Computed values

gas-phase reaction Ti(NMe2)3(NEt2) → Ti(NMe2)3 + NEt2 by a collision-limit estimate on ωB97M-V//PBE0-D3(BJ) (remark: not checked against measurements; unsure, as CCSD(T) disagrees) => upper-bound log10 k(p→∞) at 200 °C, with k in s⁻¹ -14.8, upper-bound log10 k(p→∞) at 300 °C, with k in s⁻¹ -8.7, upper-bound log10 k(p→∞) at 400 °C, with k in s⁻¹ -4.5
MoOCl$_4$* → MoCl$_4$* + O* on Mo-precovered, Si-terminated tetragonal MoSi$_2$(112) (19.4 Mo/nm²), slab cell with a surface area of 1.24 nm² by rev-vdW-DF2 (remark: this method missed its lab check on clean surfaces' barriers; the barrier may be far too high, as the path may not begin at the reactant's lowest pose; the surface itself rearranges; the layer rearranges into a lower form than its reference; only an estimate, as no saddle converged) => transition-state energy referenced to the vapor-phase reactant -7.39 eV